Simulation summary

NaTlB2Cl8 in R-3
functional: r2SCAN shifted to the HSE06 gap + SOC
refractive index at long wavelengths: 1.79
electronic permittivity: 3.20
refractive index at 589 nm: 1.82
birefringence at long wavelengths: 0.008
birefringence at 589 nm: 0.009
Abbe number: 39

SrCaCuO3 in Imm2
functional: r2SCAN shifted to the HSE06 gap
refractive index at long wavelengths: 2.12
electronic permittivity: 4.49
refractive index at 589 nm: 2.26
birefringence at long wavelengths: 0.622
birefringence at 589 nm: 0.878
onset of direct absorption at 1 per μm: 3.53 eV

RbBeScS3 in Cmcm
functional: r2SCAN shifted to the HSE06 gap
refractive index at long wavelengths: 2.18
electronic permittivity: 4.75
refractive index at 589 nm: 2.29
birefringence at long wavelengths: 0.142
birefringence at 589 nm: 0.192
Abbe number: 14

C12H6F6N2O in C2/c
functional: r2SCAN+rVV10 shifted to the HSE06 gap
refractive index at long wavelengths: 1.67
electronic permittivity: 2.77
refractive index at 589 nm: 1.70
birefringence at long wavelengths: 0.232
birefringence at 589 nm: 0.256
Abbe number: 26

Na2LiCe3S6 in C2/m
functional: r2SCAN shifted to the HSE06 gap
refractive index at long wavelengths: 2.10
electronic permittivity: 4.43
refractive index at 589 nm: 2.18
birefringence at long wavelengths: 0.119
birefringence at 589 nm: 0.146
Abbe number: 16

AmBrCl2 in Pm
functional: r2SCAN+rVV10 shifted to the HSE06 gap
refractive index at long wavelengths: 2.09
electronic permittivity: 4.38
refractive index at 589 nm: 2.32
birefringence at long wavelengths: 0.163
birefringence at 589 nm: 0.362
onset of direct absorption at 1 per μm: 2.49 eV

RbGdMnO3 in Cmcm
functional: r2SCAN+U shifted to the HSE06 gap
refractive index at long wavelengths: 1.85
electronic permittivity: 3.42
refractive index at 589 nm: 1.90
birefringence at long wavelengths: 0.097
birefringence at 589 nm: 0.107
Abbe number: 24

RbPbScCl6 in P-31c
functional: r2SCAN shifted to the HSE06 gap + SOC
refractive index at long wavelengths: 1.77
electronic permittivity: 3.14
refractive index at 589 nm: 1.82
birefringence at long wavelengths: 0.068
birefringence at 589 nm: 0.080
Abbe number: 24

Cs2GaTiS4 in Fddd
functional: r2SCAN+rVV10 shifted to the HSE06 gap
refractive index at long wavelengths: 2.01
electronic permittivity: 4.03
refractive index at 589 nm: 2.22
birefringence at long wavelengths: 0.288
birefringence at 589 nm: 0.650
onset of direct absorption at 1 per μm: 2.19 eV

AgCrSnSe4 in Imma
functional: r2SCAN shifted to the HSE06 gap
refractive index at long wavelengths: 3.31
electronic permittivity: 11.0
refractive index at 589 nm: 3.78
birefringence at long wavelengths: 0.161
birefringence at 589 nm: 0.127
onset of direct absorption at 1 per μm: 0.71 eV

LaCuTe2 in P-421m
functional: r2SCAN+rVV10 shifted to the HSE06 gap
refractive index at long wavelengths: 2.96
electronic permittivity: 8.74
refractive index at 589 nm: 3.69
birefringence at long wavelengths: 0.194
birefringence at 589 nm: 0.323
onset of direct absorption at 1 per μm: 2.00 eV

CuMg5O6 in C2/m
functional: r2SCAN shifted to the HSE06 gap
refractive index at long wavelengths: 1.74
electronic permittivity: 3.04
refractive index at 589 nm: 1.77
birefringence at long wavelengths: 0.085
birefringence at 589 nm: 0.101
Abbe number: 41

RbCuCl2 in R-3m
functional: r2SCAN+rVV10 shifted to the HSE06 gap
refractive index at long wavelengths: 1.50
electronic permittivity: 2.25
refractive index at 589 nm: 1.52
birefringence at long wavelengths: 0.079
birefringence at 589 nm: 0.082
Abbe number: 39

KSb(SO4)2 in P2_1/c
functional: r2SCAN shifted to the HSE06 gap
refractive index at long wavelengths: 1.69
electronic permittivity: 2.86
refractive index at 589 nm: 1.71
birefringence at long wavelengths: 0.063
birefringence at 589 nm: 0.068
Abbe number: 49

CsLiPuCl6 in P-31c
functional: r2SCAN+rVV10 shifted to the HSE06 gap
refractive index at long wavelengths: 1.66
electronic permittivity: 2.77
refractive index at 589 nm: 1.70
birefringence at long wavelengths: 0.037
birefringence at 589 nm: 0.048
Abbe number: 24

Na2SrHfS4 in P2/m
functional: r2SCAN shifted to the HSE06 gap
refractive index at long wavelengths: 2.27
electronic permittivity: 5.17
refractive index at 589 nm: 2.43
birefringence at long wavelengths: 0.171
birefringence at 589 nm: 0.227
onset of direct absorption at 1 per μm: 2.51 eV